DFT results

At the rev-vdW-DF2 level, the band of the bend of OH bonded to In and Zr (the highest in wavenumber of 3 such; one mode per cell) at the reacting site after the step O-ZrCl3* + H2O → O-ZrCl2(OH)* + HCl (earlier: ZrCl4 binds at O-H and loses Cl as HCl) on amorphous InGaZnO4 with 6.9 OH/nm² (cell area 1.2 nm²) (remark: not checked against measurements; one small patch, and a learned potential made the glass; other bonds also changed, which the equation doesn't show; the product may have lower forms) shows an IIR per cell (E ⊥ surface) of 11 km/mol.
At the rev-vdW-DF2 level, the band of the O-H stretch of hydrogen-bonded OH bonded to two Hf (the higher in wavenumber of 2 such; one mode per cell) at the reacting site after the step N-H* + MoO2Cl2 → N-MoO2Cl* + HCl on aminated monoclinic HfO2(001), with 3.8 bridging NH2 and 3.8 bridging OH per nm² (1.1 nm² cell) (remark: not checked against measurements; the product may have lower forms) shows an IIR per cell (E ⊥ surface) of 0.6 km/mol.
According to DFT (PBEsol), the band of the Hf-O stretch of OH bonded to Hf (mixed with the motion of the slab's own bonds; Hf-O stretch of O bonded to Hf and Si; 2 modes per cell) at the reacting site after the step O-Hf(C5H5)2Cl* + H2O → O-Hf(C5H5)2(OH)* + HCl (earlier: HfCp2Cl2 binds at O-H and loses Cl as HCl) on low-cristobalite SiO2(101) (single-silanol coverage: 4.9 nm⁻²) (cell area 1.6 nm²) (remark: not checked against measurements; another conformer than in r2SCAN+rVV10; the product may have lower forms; less sure, as it couples to atoms that were held; rough, from few k-points) has an IIR per cell (in-plane, x + y) of 120 km/mol.
At the DFT (PBEsol) level, the band of the up-and-down vibration of H bonded to three Mo (mixed with the in-plane vibration of H bonded to three Mo; one mode per cell) at the reacting site after the step AlHMe2 → AlMe2* + H* on Mo(110) with no preadsorbed species (cell area 1.1 nm²) (remark: not checked against measurements; the product may have lower forms) shows an IIR per cell (E ⊥ surface) of 0.2 km/mol.
At the r²SCAN+rVV10 level, the band of the C-H stretch of CH3 bonded to N (the lower in wavenumber of 2 such; 2 modes per cell) at the reacting site after the step Ge-H* + SiMe3(NMe2) → Ge-NMe2* + SiHMe3 on H-terminated Ge(100)-(2×1) (one H per dimer atom) (cell area 1.3 nm²) (remark: not checked against measurements; the product may have lower forms) shows an IIR per cell (E ⊥ surface) of 11 km/mol.
According to rev-vdW-DF2, the band of the C-O stretch of CO bonded to three Ir (one mode per cell) at the reacting site after the step CoCp(CO)2 → Co(C5H5)(CO)* + CO* on Ir(111) with no preadsorbed species (cell area 1.0 nm²) (remark: not checked against measurements; the product may have lower forms) has an IIR per cell (E ⊥ surface) of 39 km/mol.
At the r²SCAN+rVV10 level, the band of the bend of CH bonded to two C, Pt and Ru (mixed with the C-C stretch of CH bonded to two C, Pt and Ru; C-C stretch of CH2 bonded to C and Ru; the 4th highest in wavenumber of 8 such; one mode per cell) at the reacting site after the step Pt(MeCp)Me3 → C9H15Pt* + H* (Pt(MeCp)Me3 dissociates at a C-H bond of the ring's methyl) on Ru(0001) with no preadsorbed species (cell area 1.0 nm²) (remark: not checked against measurements; the product may have lower forms) shows an IIR per cell (E ⊥ surface) of 0.1 km/mol.
According to DFT (PBEsol), the band of the bend of NH bonded to two Si (mixed with the antisymmetric Si-N stretch of NH bonded to two Si; the higher in wavenumber of 2 such; one mode per cell) at the reacting site before the step N-HfCl(NH2)2* + NH3 → N-Hf(NH2)3* + HCl (earlier: HfCl4 binds at N-H and loses Cl as HCl, then NH3 replaces the grafted group's Cl with NH2, releasing HCl (twice)) on β-Si3N4(0001) with 6.0 NH2/nm² and 6.0 NH/nm² (cell area 1.5 nm²) (remark: not checked against measurements; rough, from few k-points) has an IIR per cell (in-plane, x + y) of 230 km/mol.
At the DFT (PBEsol) level, the band of the umbrella of SnH3 bonded to Ge (one mode per cell) at the reacting site after the step SnH4(g) → SnH3* + H* (at neighbouring atoms of two dimers in one row (bare Ge and bare Ge)) on clean 2×1-reconstructed Si(001) surface (cell area 2.4 nm²) (remark: not checked against measurements; the product may have lower forms) shows an IIR per cell (E ⊥ surface) of 140 km/mol.
According to r²SCAN+rVV10, the band of the O-H stretch of OH bonded to two Al (the higher in wavenumber of 2 such; 3 modes per cell) at the reacting site before the step O-H* + Si(nPr)Cl3 → O-Si(nPr)Cl2* + HCl on hydroxylated α-Al2O3(0001) surface with 15.3 bridging OH groups per nm² (cell area 1.4 nm²) (remark: not checked against measurements) has an IIR per cell (E ⊥ surface) of 36 km/mol.